Crystal  System  Method  Remark  Shortest bond length Zr-O [Å]  Longest bond length Zr-O [Å]  Bond length Zr-N (to the adsorbate) [Å]
ZrO2(-111) (monoclinic, hydroxylated, bridging OH at 4.5 nm⁻²)  surface Zr atom (bonded to 6 O, and to N of the adsorbate; 1.5 Å below the adsorbate-free surface's top heavy atom) beside the adsorbed product of the step O-Zr(C5H5)(NMe2)2* + H2O → O-Zr(C5H5)(NMe2)(OH)* + HNMe2 (earlier: ZrCp(NMe2)3 binds at O-H and loses NMe2 as HNMe2), adsorbed at an areal density of 0.75/nm²  r²SCAN+rVV10  the product may have lower forms  2.08  2.31  2.48